First-principles data

We ran DFT-HSE06 on the (010) surface of GeO2 (Cc) (8.9 Å film) (remark: doubtful: the cells may differ in a second way, such as a distortion that only some of them made, so their differences needn't come from the stated change) and found that its electron affinity χ is 4.52 eV.
We ran PET-OMAD-S (machine-learned potential) on Li4Sr2AsPH2 (Amm2) and found that its ΔHf is -0.78 eV/atom.
Experiment gives undoped SiO2 (phase not stated) a band gap of 9.0 eV (300 K). We ran rMS-RPBEl on C substituting for O in α-cristobalite SiO2 (P41212) (3.12% C) and found that its computed widest gap in the density of states around EF is 2.812 eV and its computed electronic gap between occupied and empty levels is 2.812 eV.
We ran HISS on the V_{Sn}^{×} defect in Sn3La3Ca2 (P6_3/mcm) (32-atom supercell) (remark: doubtful: the average over energy may be far from the value at the Fermi level itself, and can even change the other way) and found that its density of states N(E) averaged over approximately EF ± 0.4 eV is 0.419 states/eV per atom.
We ran DFT-r2SCAN on the (111) surface of Co8N (Fm-3m) (8.2 Å film) and found that its magnetization M is 1.53 μB per atom.
When the (110) surface of SrRh2As2 (P21/c) (7.8 Å film) is calculated with rev-vdW-DF2 (remark: doubtful: it includes the strain energy of another functional's geometry), the surface energy σ is 0.89 J/m2.
When Te substituting for Cl in a sheet of RuTlOCl4 (1 in 16) is calculated with DFT-HSE06 (remark: doubtful: it includes the strain energy of another functional's geometry), the energy of substitution is 0.36 eV.
We ran rMS-RPBEl on the Al_{In} defect (site 6 of 6) in GaIn6As7 (Cm) (1 out of 18) (remark: doubtful: it includes the strain energy of another functional's geometry) and found that its energy of substitution is -0.52 eV.